Computed values

- amorphous SiO₂ with 4.1 OH per 100 Å² of surface, reaction O-H* + RuCp2 → O-Ru(C5H5)* + CpH (RuCp2 = bis(cyclopentadienyl)ruthenium) at a full inhibitor layer of bis(dimethylamino)dimethylsilane (bound by SiMe2(NMe2)2 + H* → SiC4H12N* + C2H7N; 2.1 per nm²), 1.45 nm² cell, gas at 10 Pa: transition-state theory on ωB97M-V//r2SCAN+rVV10 (remark: not checked against measurements; an unconfirmed saddle; one patch of a glass that a learned potential made; the slab has a lower form; with estimated vibrations) Arrhenius E_a of the reaction from the adsorbed state at 250 °C 2.55 eV, base-10 logarithm of the unimolecular rate constant from the adsorbed state in s⁻¹ at 250 °C -13.0, log k_b (base 10, backward reaction, s⁻¹) at 250 °C 6.1, log10 of the reaction probability at 250 °C -22.5
- InGaZnO₄ (amorphous, low density, 4.75 g/cm³), O atom (bonded to 1 In and 2 Ga at 1.81 to 2.07 Å), defect-free, quenched sample 4: r2SCAN with semicore states (remark: such values missed their lab check; a learned potential made the glass) ¹⁷O QCC (C_Q) 6.04 MHz
- Si(100)-2×1 with the dangling bond of every dimer atom saturated by one F, etch step (*Ge)(*Si)(*SiF)SiF + HF(g) → (*Si)(*SiF)SiF2 + *GeH (HF breaking the Si-Ge back bond; Ge in place of one of the site's Si neighbours), 1.18 nm² cell: rev-vdW-DF2//r2SCAN+rVV10 (remark: r2SCAN+rVV10 missed its lab check on barriers) E_a (from the adsorbed state) 1.37 eV, E_TS (relative to separated reactants) 1.04 eV, reverse barrier 1.54 eV
- B-doped (11-22)[1-100] symmetric tilt grain boundary in hcp Ru, interstitial, 4.23 solute atoms per nm²: PBEsol + Landauer transport (remark: the same calculation in r2SCAN missed its lab check on pure metals' clean boundaries; may not be converged) solute-induced increase in specific grain boundary resistance 0.012 fΩ m², resistance-area product 0.406 fΩ m², mean probability of electron backscattering at the interface 40.4 %, Landauer conductance per unit area 0.9955 ×10¹⁵ S/m²
- the reaction NH3* → NH2* + H* on Mo(110) precovered with 1.7 PhEt per nm², 1.75 nm² cell, PhEt: ethylbenzene: optB88-vdW//rev-vdW-DF2 (remark: the same calculation in rev-vdW-DF2 missed its lab check on clean surfaces' barriers; the search may have missed a lower arrangement of the layer; any barrier to entering the layer is left out) energy of the activated complex relative to the reactant in the gas phase -0.12 eV
- initially bare Si0.5Ge0.5(100), with buckled dimers (p(2×2)), after adsorbing 1.6 Br per nm², 1.23 nm² cell: HSE06//r2SCAN+rVV10 (remark: one random arrangement of the alloy; r2SCAN+rVV10 missed its lab check on level shifts) E_VBM − E_vac for the upper half of the slab -5.67 eV, lowest unoccupied eigenvalue of the upper half of the slab, aligned to the vacuum level -4.71 eV
- hydroxylated monoclinic HfO2(-111), with 2.3 terminal OH and 2.3 bridging OH per nm², surface O atom (bonded to Hf, and to Mo of the adsorbate; accepting an H bond from O; level with the adsorbate-free surface's top heavy atom) beside the adsorbed product of the step O-H* + Mo(NtBu)2(NMe2)2 → O-Mo(NtBu)2(NMe2)* + HNMe2, coverage 0.76 per nm²: HSE06 ΔSCF on r2SCAN+rVV10 geometries (remark: its lab check passed, but had no case like this; the product may have lower forms) O 1s binding energy (referenced to the vacuum level of the adsorbate-free surface, calibrated to one measured line) 535.15 eV, O 1s core-level shift with respect to the substrate line -0.05 eV
- amorphous InGaO_x (In/Ga = 1/5), Ga atom (neighbours O at 1.86, 1.88, 1.94, 1.97 and 2.25 Å; nearest metal Ga at 3.02 Å; 4.72 Å from the defect) at an O vacancy (charge +1; the missing O was bonded to 1 In and 2 Ga; nearest metals Ga at 1.7 Å, In at 1.9 Å, Ga at 2.3 Å, Ga at 3.2 Å and Ga at 3.4 Å): LAK on r2SCAN geometries (remark: a learned potential made the glass; this form is never the stable one in HSE06) s-projected atomic spin population (PAW sphere) 0.003 electrons, atomic p spin population (PAW sphere) 0.003 electrons, d spin density integrated over the atom's PAW sphere 0.001 electrons
- amorphous In-Ga-Zn oxide (In:Ga:Zn = 4:1:1), Zn atom (neighbours O at 1.94, 1.94, 2.02 and 2.13 Å; H at 1.73 Å; nearest metal Zn at 2.66 Å; 1.73 Å from the defect) at interstitial H (charge 0; as H on metal; nearest metals Zn at 1.7 Å, In at 2.7 Å, In at 2.7 Å, In at 2.8 Å and In at 3.0 Å): HSE06 on r2SCAN geometries (remark: a learned potential made the glass; the isotropic part lacks core polarization; this form is never the stable one in HSE06) isotropic HFCC of ⁶⁷Zn -79.8 MHz, zinc-67 principal hyperfine parameter A of smallest magnitude -65.4 MHz, principal ⁶⁷Zn hyperfine coupling constant of intermediate magnitude -78.2 MHz, principal ⁶⁷Zn HFCC (largest in magnitude) -95.6 MHz
- gaseous CoCl2Br, name: bromodichlorocobalt: ωB97M-V//ωB97X-D3(BJ) energy of the rearranged cation relative to the cation at the neutral geometry -0.80 eV
- amorphous Si3N4 with 4.3 NH2 and 4.3 NH per nm², reaction APTES → C9H22NO3Si* + H* (by N-H scission, opening one of the surface's Si-N bonds; APTES = (3-aminopropyl)triethoxysilane), 1.16 nm² cell, gas at 10 Pa: transition-state theory on r2SCAN+rVV10 (remark: this method missed its lab check on sticking probabilities; crowded by its periodic images; its edge-sharing tetrahedra may be unusually reactive; one patch of a glass that a learned potential made; the product can fall back, so it assumes a further step that takes 1 s; the slab has a lower form) log10 of net reaction events per site per second at 150 °C, disregarding competing reactions -3.0, log10 of net reaction events per site per second at 250 °C, disregarding competing reactions -4.9, log10 of net reaction events per site per second at 350 °C, disregarding competing reactions -6.7, log10 of net reaction events per site per second at 450 °C, disregarding competing reactions -7.9
- adlayer of iPr-dad on Co/Si-terminated CoSi2(110), 1.62 nm² cell, iPr-dad: 1,4-diisopropyl-1,4-diazabutadiene: rev-vdW-DF2 work function at an adsorbate density of 0.6 nm⁻² 4.16 eV, average QTAIM (Bader) charge per adsorbate at 0.6 nm⁻² -1.41 e, work function at an adsorbate density of 1.2 nm⁻² 3.57 eV, average QTAIM (Bader) charge per adsorbate at 1.2 nm⁻² -1.83 e, work function at an adsorbate density of 1.9 nm⁻² 3.12 eV, average QTAIM (Bader) charge per adsorbate at 1.9 nm⁻² -1.37 e
- wurtzite gallium nitride, Cr(Ga) center, charge +1, spin 1, about C3v symmetry, nucleus: Ga with 4 N at 1.94 to 1.95 Å, 5.52 Å from the atom with the most spin, mean of 3 alike: DD-PBE0 on HSE06 geometries (remark: the isotropic part lacks core polarization) Fermi contact term for ⁶⁹Ga 1.10 MHz, b(⁶⁹Ga) (axial hf term, A∥ = a + 2b) 0.12 MHz